{"compound": "Co-Ni-Pt compound Co3Ni4Pt4", "space_group": "Immm, no. 71", "method": "r2SCAN", "calculated Eg^SOC [eV]": 0.00}